{"compound": "SiOCH model surface of methylated a-SiO₂ (2.8 Si-CH₃/nm², 1.4 OH/nm²)", "system": "reaction Ru(PhEt)(Et-chd) → Ru(PhEt)* + Et-chd (Ru(PhEt)(Et-chd) = (1-ethyl-1,4-cyclohexadiene)(ethylbenzene)ruthenium) at a full inhibitor layer of (dimethylamino)trimethylsilane (bound by SiMe3(NMe2) + H* → SiC3H9* + C2H7N; 0.7 per nm²), 1.45 nm² cell", "method": "rev-vdW-DF2//r2SCAN+rVV10", "remark": "not checked against measurements; one patch of a glass that a learned potential made; the slab may have a lower form", "overall reaction energy, separated reactants to separated products [eV]": 3.31}
{"compound": "reaction Ru(chd)* + O* → Ru(cyclo[CH2CHCHCHCHCH])* + OH* on Ru(10-15)", "system": "chd: 1,3-cyclohexadiene", "method": "r2SCAN+rVV10//rev-vdW-DF2", "remark": "this method puts whole depositions too far uphill", "ΔE_r (each adsorbed species calculated separately) [eV]": -0.02}